First-principles data

Q: What does PBEsol+DMFT give for CsVAs2 (Fd-3m, cubic)?
A: The largest long-lived d-shell local moment in the paramagnetic state is 0.268 Bohr magnetons, the largest instantaneous d-shell moment m_inst is 1.859 Bohr magnetons and the mass enhancement factor is 1.284.

Task: estimate the PBEsol+DMFT result for Co2Al3 (P-3m1, trigonal).
Answer: largest long-lived d-shell local moment in the paramagnetic state 0.182 Bohr magnetons, largest instantaneous d-shell moment m_inst 1.335 Bohr magnetons and mass enhancement factor 1.338

Q: What does PBEsol+DMFT give for NbCoSi (F-43m, cubic)?
A: The largest long-lived d-shell local moment in the paramagnetic state is 0.067 Bohr magnetons and the largest instantaneous d-shell moment m_inst is 1.715 Bohr magnetons.

Q: What does PBEsol+DMFT give for Rb2PdS2 (Immm, orthorhombic) (ε_[100] = -0.5%, uniaxial)?
A: The largest long-lived d-shell local moment in the paramagnetic state is 0.024 Bohr magnetons and the largest instantaneous d-shell moment m_inst is 0.789 Bohr magnetons.